crystal & system & method & remark & closest S-Mo separation at the solute atom [Å] & closest S-N separation at the solute atom [Å] & Bader charge of the S solute [e] & Voronoi cell volume of the S solute [Å^3] \\
\hline
S at the Mo(110)/TaN(0001) coincidence interface with N-terminated WC-type TaN & most favorable segregation site, 1 solute per 1.05 nm², supercell with 15:14 surface cells, rotation angle 0.4°, in-plane strains in TaN of 1.4% and -0.7% & DFT (r2SCAN) & an idealized interface, with no sites tried inside the TaN & 2.35 & 2.66 & -0.97 & 14.6 \\